Formula	Space group	Method	me* [m_0]
C4H12O6P2	P-1	r²SCAN+rVV10	1.10
La2O6RhZn	No. 14	HSE06	2.60